{"formula": "Ag2CdSiSe2Te2", "sg": "C2", "xc": "SevenNet-0+D3(BJ) (machine-learned potential)", "remark": "without LO-TO splitting", "highest Γ-point phonon frequency [cm-1]": 410}
{"formula": "PdPt2Cu", "sg": "P4/mmm", "xc": "rev-vdW-DF2", "remark": "doubtful: it includes the strain energy of another functional's geometry", "energy relative to the composition-weighted average of Pd₃Cu and Pt₃Cu in their Pm3̄m forms [meV/atom]": 2.547}
{"formula": "Na6O2S", "sg": "P-31m", "xc": "r²SCAN", "bulk modulus B [GPa]": 30}
{"formula": "ordered In₀.₄Al₀.₆P", "sg": "I4̄m2, No. 119", "case": "P = 1 GPa", "xc": "r²SCAN", "volume per atom [Å³ per atom]": 22.2}
{"formula": "AgW₅", "sg": "Cmmm, No. 65", "xc": "PBEsol", "N(E) within ~0.2 eV of EF [states/eV per atom]": 0.897}
{"formula": "TaNb2Rh3", "sg": "P4/mmm", "xc": "SG4", "lowest zone-center optical phonon frequency (negative if imaginary) [cm-1]": 82.01}
{"formula": "Rh₂AlSc", "sg": "Fm3̄m, No. 225", "xc": "r²SCAN", "crystallographic density Dx [g/cm3]": 7.803, "mean nearest-neighbor separation [Å]": 2.677, "lattice parameter a [Å]": 6.183, "mean bond length between the Al site and its 8 nearest neighbours [Å]": 2.677}
{"formula": "Al₂GaN₂As", "sg": "Cm, No. 8", "xc": "r²SCAN", "N(E) within ~0.2 eV of EF [states/eV per atom]": 0.030}